PtHfS$_{4}$ [No. 10] by PBE (remark: doubtful: it includes the strain energy of another functional's geometry) -> E$_{form}$ -0.89 eV per atom
lithium indium telluride (LiInTe$_{2}$) [No. 166] by PBEsol -> E$_{form}$ -0.51 eV per atom
LiSbF$_{2}$Br$_{2}$ [No. 31] by PET-MAD-S 1.6+D3(BJ) (machine-learned potential) -> E$_{form}$ -1.92 eV per atom
SnCuIn$_{2}$ [No. 156] by PBEsol (remark: doubtful: it includes the strain energy of another functional's geometry) -> E$_{form}$ 0.11 eV per atom
La2Ni2Cu4P5 [I4/mmm] by PBE -> E$_{form}$ -0.71 eV per atom
Co$_{2}$BiTiO$_{6}$ [No. 146] by PBE (remark: doubtful: it includes the strain energy of another functional's geometry) -> E$_{form}$ -1.50 eV per atom
In3NAs2 [P3m1] by LAK (remark: doubtful: it includes the strain energy of another functional's geometry) -> E$_{form}$ -0.12 eV per atom
Pt$_{6}$NiSi [No. 123] by SevenNet-0 (machine-learned potential) -> E$_{form}$ -0.21 eV per atom
Zn$_{4}$P$_{2}$S [No. 123] by LDA -> E$_{form}$ -0.03 eV per atom
Nb$_{5}$TaTiN$_{7}$ [No. 107] by PBE -> E$_{form}$ -1.11 eV per atom
Ti$_{2}$PbBaO$_{6}$ [No. 38] by PBE -> E$_{form}$ -2.67 eV per atom
Ti$_{2}$SnHfO$_{8}$ [No. 3] by MACE-MPA-0 (machine-learned potential) -> E$_{form}$ -2.95 eV per atom
Lu12Ni6In [Im-3] by PBE -> E$_{form}$ -0.41 eV per atom
nickel oxide (NiO) [No. 129] by rev-vdW-DF2 -> E$_{form}$ -0.64 eV per atom [experiment: NiO (NaCl type, Fm-3m): formation enthalpy -58.4 kcal/mol (298 K)]
AlGa$_{2}$In$_{3}$N$_{6}$ [No. 156] by r2SCAN -> E$_{form}$ -0.44 eV per atom
geikielite (magnesium titanate) by LDA -> E$_{form}$ -3.37 eV per atom [experiment: formation enthalpy -1573.6 kJ/mol]